Simulation summary

Formula & Symmetry & Method & Average volume per atom [Å³ per atom] \\
\hline
trigonal TiMo$_3$S$_6$Te$_2$ & P3m1, #156 & BEEF-vdW & 21.5 \\